First-principles data

Crystal  Case  Functional  Remark  Isotropic component of the aluminum-27 hyperfine interaction [MHz]  ²⁷Al anisotropic hyperfine constant b (A∥ = a + 2b) [MHz]
sapphire (Al2O3)  Ta_{i} center, charge +2, spin 1/2, about Ci symmetry, nucleus: Al with 6 O at 1.80 to 2.00 Å, 2.91 Å from the atom with the most spin, mean of 2 alike  r2SCAN on HSE06 geometries  this charge is never the stable one; the isotropic part lacks core polarization  13.1  0.65
2H-AlN  (Y_{Al}–V_{Al}) defect complex, charge 0, spin 3/2, about Cs symmetry, nucleus: Al with 4 N at 1.87 to 1.89 Å, 1.89 Å from the atom with the most spin, mean of 2 alike  DD-PBE0 on HSE06 geometries  the isotropic part lacks core polarization  -8.23  0.41